Computed values

r2SCAN ΔSCF on r2SCAN+rVV10 geometries gives a surface Ru atom (bonded to 6 Al and 4 Ru, and to Cl of the adsorbate; level with the adsorbate-free surface's top heavy atom; one of 2 alike) beside intact adsorbed MoO2Cl2 on bare, unpassivated (110) RuAl (θ = 1.00 nm⁻²) (remark: its lab check passed, but had no case like this; partly dissociated, with a bond stretched by over 18%; at best metastable, as a reacted form is lower) a Ru 3d5/2 core-level shift with respect to the substrate line of -0.09 eV, a Ru 3d5/2 initial-state shift vs. the substrate line of 0.02 eV and a relaxation contribution to the Ru 3d5/2 chemical shift with respect to the substrate peak of -0.11 eV.